First-principles data

At the optPBE-vdW level, hexagonal LaPdPb (space group P6₃mc, no. 186) shows a D(E) averaged from about 0.2 eV below to about 0.2 eV above E_F of 0.631 states/eV per atom.